Computed values

* Co(Me-amd)2 adsorbed on Si-terminated CoSi2(111) precovered with 8.1 Cl per nm², 1.49 nm² cell, Me-amd: N,N'-dimethylacetamidinate: rev-vdW-DF2 (remark: the surface itself rearranges; includes a transfer of charge that depends on the cell, and is probably overstated) net QTAIM charge on the adsorbate 0.66 e, adsorption-induced work function shift Δφ -1.39 eV, maximum harmonic vibrational wavenumber of the adsorbate 3058 cm-1
* Al(NMe2)3 adsorbed on bare monoclinic ZrO2(-111), molecularly adsorbed at 0.75 per nm²: r²SCAN+rVV10 net atoms-in-molecules (Bader) charge on the adsorbate 0.20 e, adsorbate-induced shift of the vacuum level -0.33 eV
* monatomic chlorine adsorbed on the (110) facet of RhAl terminated by both Al and Rh after uptake of 4.9 iodine adatoms per square nanometer, supercell area of 1.01 nm²: rev-vdW-DF2 net QTAIM charge on the adsorbate -0.69 e, adsorption-induced work function shift Δφ 0.16 eV, maximum harmonic vibrational wavenumber of the adsorbate 236 cm-1
* cyclic surface species cyclo[C(CH2CH2)CHCHCHCH] on the mixed aluminum/ruthenium-terminated RuAl(110) face: rev-vdW-DF2 net QTAIM charge on the adsorbate -1.00 e, adsorption-induced work function change at a coverage of one adsorbate per 1.01 nm² -0.87 eV, maximum harmonic vibrational wavenumber of the adsorbate 3087 cm-1
* SiF(ads) on HfSi(210) (Si-term., b < c < a): rev-vdW-DF2 (remark: some starts fell apart, so it may be short-lived) net QTAIM charge on the adsorbate -0.52 e, adsorption-induced work function change at a coverage of one adsorbate per 1.07 nm² 0.22 eV, maximum harmonic vibrational wavenumber of the adsorbate 442 cm-1
* ZnEt2 on the adsorbate-free Ag(111) surface, molecularly adsorbed at 0.87 per nm²: r²SCAN+rVV10 net atoms-in-molecules (Bader) charge on the adsorbate -0.05 e, ΔWF on adsorption -0.34 eV
* AlH(CH3)2 adsorbed on Al/Ir-terminated IrAl(110) precovered with 7.8 Cl per nm², 1.02 nm² cell: rev-vdW-DF2 (remark: an adsorbed state may be short-lived; it may split as it lands) net QTAIM charge on the adsorbate 0.47 e, adsorption-induced work function shift Δφ -0.14 eV, maximum harmonic vibrational wavenumber of the adsorbate 3068 cm-1
* BHOC(CH3)(CHC(CH3)(O)) adsorbed on the Ir (100) facet: rev-vdW-DF2 net QTAIM charge on the adsorbate -0.23 e, adsorption-induced work function change at a coverage of one adsorbate per 1.19 nm² -0.74 eV, maximum harmonic vibrational wavenumber of the adsorbate 3051 cm-1
* SiH4 on Co/Si-terminated CoSi(100) with 4.3 preadsorbed PF3 per nm², supercell area of 1.17 nm²: rev-vdW-DF2 net QTAIM charge on the adsorbate 0.07 e, adsorption-induced work function shift Δφ -0.07 eV, maximum harmonic vibrational wavenumber of the adsorbate 2169 cm-1
* MoH2Cp2 adsorbed on Mo(321) precovered with 6.6 CO per nm², supercell area of 1.67 nm²: rev-vdW-DF2 (remark: an adsorbate's ring lies on the surface, and has nearly left its metal) net QTAIM charge on the adsorbate -1.04 e, adsorption-induced work function shift Δφ -0.68 eV, maximum harmonic vibrational wavenumber of the adsorbate 3167 cm-1
* NH2 on Al/Cu-terminated θ-CuAl2(101): rev-vdW-DF2 net QTAIM charge on the adsorbate -0.69 e, adsorption-induced work function change at a coverage of one adsorbate per 1.41 nm² -0.31 eV, maximum harmonic vibrational wavenumber of the adsorbate 3451 cm-1
* Al(dmap) adsorbed on Al-terminated Ni2Al3(10-11), dmap: 1-dimethylamino-2-propoxide: rev-vdW-DF2 net QTAIM charge on the adsorbate -0.53 e, adsorption-induced work function change at a coverage of one adsorbate per 1.21 nm² -1.46 eV, maximum harmonic vibrational wavenumber of the adsorbate 3033 cm-1
* Si2H6 adsorbed on bare bixbyite Y2O3(111), coverage 0.52 per nm², intact: r²SCAN+rVV10 (remark: at best metastable, as a reacted form is lower in r2SCAN+rVV10; some Bader basins are ill defined) net atoms-in-molecules (Bader) charge on the adsorbate 0.01 e
* CH3NCH on the Al-terminated (110) surface of D0₂₃ ZrAl3: rev-vdW-DF2 net QTAIM charge on the adsorbate -0.99 e, adsorption-induced work function change at a coverage of one adsorbate per 1.47 nm² -0.45 eV, maximum harmonic vibrational wavenumber of the adsorbate 3014 cm-1
* CCHCHC adsorbed on the Rh(100) surface: rev-vdW-DF2 net QTAIM charge on the adsorbate -0.73 e, adsorption-induced work function change at a coverage of one adsorbate per 1.16 nm² -0.45 eV, maximum harmonic vibrational wavenumber of the adsorbate 3057 cm-1
* hexafluoroacetylacetone (enol) adsorbed on Ge(100)-(2×1), with one OH and one H on each dimer, and every OH on the same side of the row, molecularly adsorbed at 0.78 per nm²: r²SCAN+rVV10 (remark: at best metastable, as a reacted form is lower in r2SCAN+rVV10) net atoms-in-molecules (Bader) charge on the adsorbate -0.04 e, adsorbate-induced shift of the vacuum level -0.08 eV